Simulation summary

[r²SCAN] Si_Rh at the Σ3 (112)[1-10] STGB in CsCl-type RhAl, substitutional at a Rh site 1.4 Å from the GB plane, one solute per 0.87 nm² (remark: not checked against measurements): segregation energy from a substitutional site in bulk RhAl (negative if bound) = -1.33 eV